Simulation summary

compound, symmetry, case, theory, remark, result
Ga3Al5PAs7, "Pm, no. 6", -1.6% uniaxial strain along [001], HSEsol, -, calculated smallest direct gap 1.744 eV
La3ZnN, P4/mmm, -, PBEsol, -, lowest optical phonon at the zone centre (negative if imaginary) 77.01 cm⁻¹
CsNbO3, P4mm, -, r2SCAN, doubtful, electron effective mass 0.53 electron masses
MgAgGaTe3, "Cm, no. 8", -, PBEsol, -, formation energy -0.40 eV per atom
Sr2SnTe5, "Cm, no. 8", -, HSE06, -, calculated band gap 0.00 eV
V3Co7, C2/m, -0.5% biaxial strain in the (100) plane, PBEsol, -, volume 10.5 Å³ per atom
NbW5Mo, "Fmm2, no. 42", +2% biaxial strain in the (010) plane, r2SCAN, -, lattice constant a 3.241 Å; lattice constant b 4.424 Å; lattice constant c 32.20 Å; density 15.94 g/cm³; mean distance to the nearest neighbour 2.742 Å; shortest distance from W to its first shell of neighbours 2.742 Å
Ta3Si, I-4, -, r2SCAN+SOC, -, density of states within about 0.4 eV of the Fermi level 0.596 states/eV per atom